Calculations on P at the N position (PN) (next to 3 Al and 1 In) in orthorhombic Al4 In3 N7 in Imm2, no. 44 (sublattice concentration 1/14) with DFT (LDA) yield a calculated maximum bandgap in the neighbourhood of the Fermi energy of 0.680 eV and a calculated energy separation between the highest filled and lowest empty states of 0.680 eV.
Calculations on a neutral vacancy on the Ga sublattice (VGa) (9-fold site) in tetragonal Co1 Ga5 in I4/mcm, no. 140 (supercell of 24 atoms) with DFT-PBEsol yield a density of electronic states g(E) within roughly 0.4 eV on either side of the Fermi level of 0.399 states/eV per atom.
Calculations on monoclinic Cu6 In2 Pd6 Sn1 in C2/m, no. 12 with PET-MAD-S 1.6 (machine-learned potential) yield a shear modulus (VRH average) of 29.36 GPa, an E_Hill of 81.58 GPa, a maximum phonon frequency at Γ (simulation cell) of 200.2 cm^-1, a ΔH_mix relative to Pd2Cu2Sn (C2/m) and Pd2Cu2In (C2/m) of -0.792 meV per atom, a Poisson's ratio (Voigt–Reuss–Hill average) of 0.390 and an isotropic aggregate VP of 3.970 km/s.
Calculations on Ni at the Ru position (NiRu) in trigonal Al3 Co1 Ru2 in P-3m1, no. 164 (sublattice concentration 1/12) with DFT (r2SCAN) yield a substitution energy E_sub of -0.29 eV.
Calculations on the (110) facet of monoclinic Br2 Fr5 I3 in C2/m, no. 12 (film thickness 10.1 Å) with hybrid DFT (HSE06) yield an ionisation energy of 5.79 eV.
With hybrid DFT (HSE06), we obtain for trigonal Cl6 Cs1 Li1 Te1 in P312, no. 149 (remark: doubtful: it includes the strain energy of another functional's geometry) a heat of formation of -1.25 eV atom⁻¹.
Calculations on a neutral vacancy on the Mg sublattice (VMg) in trigonal Ga1 Mg1 Sc1 in P31m, no. 157 (27-atom supercell, referenced to the pure elements) with DFT-PBEsol yield an E_f of 1.56 eV.
With SevenNet-0 (machine-learned potential), we obtain for Ge at the Bi position (GeBi) in monoclinic Ba2 Bi1 Lu1 O6 in C2/m, no. 12 (sublattice concentration 1/4) a substitution energy E_sub of -0.79 eV.
Calculations on the (001) facet of monoclinic Au2 Sn2 Sr3 in C2/m, no. 12 (film thickness 15.1 Å) with hybrid DFT (HSE06) yield an E_vac − EF of 3.40 eV.
Calculations on Pb at the Al position (PbAl) (site 3 of 3) in orthorhombic Al4 C1 O4 in Cmc2_1, no. 36 (dopant: Pb, 12.5%) with DD-r2SCANH yield a calculated maximum bandgap in the neighbourhood of the Fermi energy of 3.239 eV, a calculated energy separation between the highest filled and lowest empty states of 3.239 eV, a total spin moment per cell of 1 Bohr magnetons and a maximum site-projected spin moment of 0.302 Bohr magnetons.
Calculations on a neutral O vacancy (site 3 of 4) in CaPbTi2O6 in Amm2 (30-atom cell, from the pure elements) with DFT-PBEsol yield an E_f of 5.23 eV.
Calculations on neutral Ru on the In site (RuIn) in tetragonal In2 Ru1 in P4/mmm, no. 123 (supercell of 24 atoms) with DFT-PBEsol yield a density of electronic states g(E) within roughly 0.4 eV on either side of the Fermi level of 0.625 states/eV per atom.
Calculations on the (100) facet of tetragonal Ag2 La1 Zn2 in I4/mmm, no. 139 (film thickness 8.5 Å) with DFT-PBEsol yield an E_vac − EF of 3.64 eV.
Calculations on monoclinic C1 Mo3 N5 Nb1 W2 in Pm, no. 6 with DFT-PBEsol yield a volume of 10.1 Å³/atom.
With hybrid DFT (HSE06), we obtain for the (110) facet of tetragonal Cd1 Se4 Sn3 in P4/mmm, no. 123 (film thickness 5.9 Å) (remark: doubtful: it includes the strain energy of another functional's geometry) a surface energy γ of 0.08 J m⁻².
With DFT (r2SCAN), we obtain for the (100) facet of tetragonal F1 O4 Rb3 in I4/mmm, no. 139 (film thickness 10.1 Å) a surface energy γ of 0.33 J m⁻².